Calculated properties

Calculations on C₁₁H₁₈O₃S₂ (No. 5) with r2SCAN+rVV10 yield a mean electron effective mass of 50.00 electron masses.